MnFeAl (space group P4/nmm) by HSE06 -> density of states within about 0.2 eV of the Fermi energy 0.289 states/eV per atom, spin polarization near EF -4.72 %, largest local magnetic moment (spin contribution) 3.410 Bohr magnetons
Sc2Ni2In, (100)-oriented film, about 7 Å thick (on the ordered crystal's own axes), with Pd for the outermost Ni by PBEsol -> density of states within about 0.2 eV of the Fermi energy 0.703 states/eV per atom
La3RhNi2Sn3, (10-10) film, about 13 Å thick (on the ordered crystal's own axes) by optB88-vdW -> density of states within about 0.2 eV of the Fermi energy 0.567 states/eV per atom
Hf3Ta2S2Se8 (space group Cm), sheet, 2 layers by r²SCAN+D3(BJ) -> density of states within about 0.2 eV of the Fermi energy 0.317 states/eV per atom
LaRuNiGa2 (space group P4/nmm) by MS-PBEl -> density of states within about 0.2 eV of the Fermi energy 0.716 states/eV per atom
TiRu3Al2, (010)-oriented film, about 13 Å thick ({110} on the underlying cubic axes), with Ag for the outermost Al by LDA -> density of states within about 0.2 eV of the Fermi energy 0.992 states/eV per atom
Sn5As4P (space group I4/mmm), (110) surface, 11.3 Å film by r2SCAN -> density of states within about 0.2 eV of the Fermi energy 0.369 states/eV per atom
VCrMnGe(110) surface (space group F-43m), 4.1 Å film by PBEsol (remark: doubtful) -> density of states within about 0.2 eV of the Fermi energy 0.899 states/eV per atom, spin polarization near EF -6.36 %, largest local magnetic moment (spin contribution) 1.893 Bohr magnetons
La2NiSn4(010) surface (space group Amm2), 4.5 Å film by HSE06 -> density of states within about 0.2 eV of the Fermi energy 0.491 states/eV per atom
MoCo2, (001) film, about 8 Å thick ({0001} on the underlying hexagonal axes), with Ni for the outermost Co by HSE06 -> density of states within about 0.2 eV of the Fermi energy 0.384 states/eV per atom, spin polarization near EF -9.92 %, largest local magnetic moment (spin contribution) 1.756 Bohr magnetons
V4AuC2S (space group P-6m2) by HSE06 -> density of states within about 0.2 eV of the Fermi energy 0.477 states/eV per atom
ScZr2N3(10-10) surface (space group P-3m1), 8.3 Å film by PBEsol -> density of states within about 0.2 eV of the Fermi energy 0.442 states/eV per atom
Cu2GeSeTe2 (space group Imm2) by rVV10 -> density of states within about 0.2 eV of the Fermi energy 0.248 states/eV per atom
NbRh4Al5(110) surface (space group P4/mmm), 8.3 Å film by PBEsol -> density of states within about 0.2 eV of the Fermi energy 0.502 states/eV per atom
Ba2RhPdGa(100) surface (space group P4/nmm), 8.9 Å film by HSE12 -> density of states within about 0.2 eV of the Fermi energy 0.341 states/eV per atom
Ti6C2N(100) surface (space group P42/mnm), 9.9 Å film by MS-PBEl -> density of states within about 0.2 eV of the Fermi energy 0.619 states/eV per atom
AuAg(10-11) surface (space group P-3m1), 9.6 Å film by PBEsol+D3(BJ) -> density of states within about 0.2 eV of the Fermi energy 0.287 states/eV per atom
Pd3Cu, (0001)-oriented film, about 9 Å thick by AM05 -> density of states within about 0.2 eV of the Fermi energy 1.221 states/eV per atom
SrLa4Se5(001) surface (space group I4/mmm), 15.1 Å film by r²SCAN+D3(BJ) -> density of states within about 0.2 eV of the Fermi energy 0.422 states/eV per atom
PtTe5(100) surface (space group P2/m), 5.1 Å film by PBEsol -> density of states within about 0.2 eV of the Fermi energy 0.428 states/eV per atom
Sc2Ta3C4(001) surface (space group C2/m), 13.7 Å film by PBEsol -> density of states within about 0.2 eV of the Fermi energy 0.353 states/eV per atom
Fe2PtPdNi2(110) surface (space group P4/mmm), 5.6 Å film by PBEsol -> density of states within about 0.2 eV of the Fermi energy 1.177 states/eV per atom, largest local magnetic moment (spin contribution) 3.090 Bohr magnetons
CoCuO3 (space group R-3) by r2SCAN -> density of states within about 0.2 eV of the Fermi energy 0.848 states/eV per atom, shear modulus (VRH average) 52.53 GPa, modulus of elasticity (Hill average) 146.4 GPa, elastic stiffness coefficient c11 372.2 GPa, elastic stiffness coefficient c12 193.5 GPa, elastic stiffness coefficient c13 162.3 GPa
MgTaPt2(110) surface (space group P4/mmm), 10.1 Å film by r²SCAN+SOC (remark: doubtful) -> density of states within about 0.2 eV of the Fermi energy 0.565 states/eV per atom
CsSnSb (space group C2/m) by PBEsol -> density of states within about 0.2 eV of the Fermi energy 0.141 states/eV per atom, shear modulus (VRH average) 7.44 GPa, modulus of elasticity (Hill average) 19.38 GPa, polycrystalline Poisson's ratio ν (Hill average) 0.302, polycrystalline longitudinal elastic wave velocity vl 2.237 km/s, polycrystalline shear wave velocity 1.193 km/s
V5MnRu4(101) surface (space group P4/mmm), 11.5 Å film by HSE06 -> density of states within about 0.2 eV of the Fermi energy 0.453 states/eV per atom
TiMo2Ga2(100) surface (space group P4/mbm), 16.7 Å film by PBEsol -> density of states within about 0.2 eV of the Fermi energy 0.658 states/eV per atom
Pd4Cu5(010) surface (space group Immm), 8.0 Å film by r2SCAN -> density of states within about 0.2 eV of the Fermi energy 0.563 states/eV per atom
ordered Zr0.5Ti0.5As(11-20) surface (space group P-3m1), 3.7 Å film by PBEsol -> density of states within about 0.2 eV of the Fermi energy 0.632 states/eV per atom
LaRuCoB2(100) surface (space group I-4m2), 5.6 Å film by r²SCAN+rVV10 -> density of states within about 0.2 eV of the Fermi energy 0.553 states/eV per atom
TiNb2Ge6(001) surface (space group C222), 6.8 Å film by HSE06 -> density of states within about 0.2 eV of the Fermi energy 0.724 states/eV per atom
MgRuO4(001) surface (space group P2/c), 10.1 Å film by BEEF-vdW -> density of states within about 0.2 eV of the Fermi energy 0.676 states/eV per atom